DFT results

1. SnSiO4 [P-421m, No. 113], (100) surface plane, 9.1 Å film: HSE06@PBE calculated lowest direct band-gap energy E_dir 3.566 eV